DFT results

Q: What does the RPA on formation and cohesion (on r2SCAN's orbitals) give for Ba2Pd12Ge7 [P-6]?
A: The atomisation energy per atom within the random phase approximation (RPA) is 4.08 eV/atom and the RPA energy of formation ΔE_f is -0.58 eV/atom.

Task: estimate the r²SCAN result for bromapatite (Ca5(PO4)3Br).
Answer: bulk modulus B_0 78 GPa